Simulation summary

compound; space group; case; theory; remark; result
bare Ge(100), with buckled dimers (p(2×2)); -; recoil ejection of Ge from the surface, kick along the outward normal to the Ge atom, which has 4 Ge-Ge bonds to the surface and lies 1.62 Å below the highest atom, 1.28 nm² cell at 0 K; HSE06 on r2SCAN geometries; the same calculation in r2SCAN missed its lab check on differences between elements' cohesive energies; frozen-atom removal energy (to take neutral Ge far away with every atom frozen) 6.75 eV
the gas-phase dissociative ionization e⁻ + Ru(EtCp)(CO) → Ru(EtCp)⁺ + CO + 2 e⁻; -; -; r2SCAN-D4//ωB97X-D3(BJ); not checked against measurements; thermochemical threshold energy at 0 K 8.36 eV
ion-pair production in the gas phase (e + ZrF4(NH3) → ZrF3(NH3)⁺ + F⁻ + e); -; -; ωB97M-V//ωB97X-D3(BJ); not checked against measurements; thermochemical threshold energy at 0 K 9.41 eV
aluminum nitride (AlN); P6_3mc, no. 186; N PKA, wurtzite structure, bonded to 4 Al, 192-atom cell at 0 K; r2SCAN molecular dynamics; not checked against measurements; "mean threshold displacement energy (for any lasting damage, over 6 random directions) 35.9 eV; lowest threshold displacement energy (for any lasting damage, of 12 directions tried) 15.0 eV; mean threshold displacement energy (for a Frenkel pair, not necessarily of the struck atom, over 6 random directions) 35.9 eV; lowest threshold displacement energy (for a Frenkel pair, not necessarily of the struck atom, of 12 directions tried) 15.0 eV"
α-silicon nitride; P31c, no. 159; Si-site Cr, Wyckoff position 6c, coordinated by 4 N at an average distance of 1.74 Å; r2SCAN with HSE06 band edges; this method missed its lab check on levels; "zero phonon line (hole capture at charge -1) 3.38 eV; relaxation energy (hole capture at charge -1) 0.82 eV; mean phonon energy (hole capture at charge -1) 95 meV; lower bound on the Huang Rhys factor (hole capture at charge -1) 8.6; classical barrier to nonradiative capture (hole capture at charge -1) 2.01 eV; emission width at 300 K (hole capture at charge -1) 0.67 eV"
an O vacancy holding one H in amorphous In-Ga-Zn oxide (In:Ga:Zn = 2:1:3); -; mean over sites; DD-PBE0; "a learned potential made the glass; not checked against measurements"; "reaction energy per H of filling the vacancy from H2 gas (negative if favourable) (charge 0 when empty and +1 when filled, Fermi level at the conduction band minimum) -0.18 eV; reaction energy per H of filling the vacancy from H2 gas (negative if favourable) (charge +2 when empty and +1 when filled, Fermi level at the conduction band minimum) -0.76 eV"
clean Ru(0001); -; "surface Ru atom (bonded to H and 9 Ru; level with the adsorbate-free surface's top heavy atom) beside intact adsorbed AlEt3, adsorbed at an areal density of 0.99/nm²"; RPBE ΔSCF on r2SCAN+rVV10 geometries; "its lab check passed, but had no case like this; partly dissociated, with a bond stretched by over 18%"; "core-level Ru 3d5/2 binding energy (from the Fermi level, calibrated to one measured line) 279.69 eV; core-level Ru 3d5/2 binding-energy shift (relative to the substrate's own line) -0.31 eV"
clean W(110); -; "reaction Hf(OtBu)4 → C16H35HfO4* + H* (by C-H scission; Hf(OtBu)4 = tetrakis(tert-butoxo)hafnium) at a full inhibitor layer of 3-hexyne (bound by hexyne → C6H9* + ½ H2; 3.4 per nm²), lateral cell area 1.48 nm², under 10 Pa of gas"; transition-state theory on r2SCAN+rVV10; "not checked against measurements; assumes that the H is carried off; with estimated vibrations"; "log10 of the net rate per site in s⁻¹, ignoring competing reactions (150 °C) -28.4; log10 of the net rate per site in s⁻¹, ignoring competing reactions (250 °C) -24.4; log10 of the net rate per site in s⁻¹, ignoring competing reactions (350 °C) -21.6"